Simulation summary

Task: estimate the PBEsol on r2SCAN+rVV10 geometries result for a wurtzite-phase Al₀.₈₆Sc₀.₁₄N (0001) layer between two grounded N-terminated TaN (111) contacts (8-cation-layer film, minority cations ordered in zigzag chains, NaCl-type TaN electrodes strained to the film's lattice, monodomain, sharp interfaces) (remark: the same calculation in HSE06 missed its lab check; an electrode reconstructed).
Answer: electron SBH at the interface on the tail side of the polarization vector 2.08 eV, n-type Schottky barrier with polarisation pointing towards the interface 2.01 eV, EF − EV at the interface that the polarisation points away from 1.28 eV and hole Schottky barrier height with polarization pointing toward the interface 1.35 eV

Task: estimate the spin-polarized r2SCAN+rVV10 on geometries relaxed without spin result for a shorted capacitor of tetragonal (P4mm) PbTiO3 (001) on SrO-ended SrRuO3(001) and under Pd(001) (17 cation planes thick, ending in TiO2, cubic perovskite SrRuO3 and fcc Pd strained to fit the film, abrupt single-domain model, polarized away from the top interface) (remark: the same calculation in HSE06 missed its lab check; carriers spilled into the film in r2SCAN+rVV10, so barriers and fields reflect a pinned band edge, not the interface).
Answer: electron SBH at the interface on the tail side of the polarization vector 1.03 eV, n-type Schottky barrier with polarisation pointing towards the interface -0.38 eV, EF − EV at the interface that the polarisation points away from 0.95 eV and hole Schottky barrier height with polarization pointing toward the interface 2.36 eV

Task: estimate the TASK on r2SCAN+rVV10 geometries result for an Ir(110)/m-HfO₂(001) (P21/c)/Ir(110) capacitor under short-circuit boundary conditions (8 cation planes thick, polar-phase lattice imposed, twofold axis a aligned with the polar phase's long axis, fcc iridium strained to the film, atomically sharp single-domain model) (remark: the same calculation in HSE06 missed its lab check).
Answer: Schottky barrier for electrons, averaged over the two electrodes 2.66 eV and hole barrier height averaged over both interfaces 2.83 eV

Q: What does PBEsol on r2SCAN+rVV10 geometries give for a short-circuited Mo(110)/HfO₂(001)/Mo(110) capacitor with a polar Pca2_1 film (8 cation planes thick, bcc Mo strained to fit the film, abrupt single-domain model, polarization counted from cubic fluorite, with 1 O removed for each outermost cation at its top interface, polarized toward the top interface) (remark: the same calculation in HSE06 missed its lab check)?
A: The electron SBH at the interface on the tail side of the polarization vector is 1.46 eV, the n-type Schottky barrier with polarisation pointing towards the interface is 0.53 eV, the EF − EV at the interface that the polarisation points away from is 2.87 eV and the hole Schottky barrier height with polarization pointing toward the interface is 3.80 eV.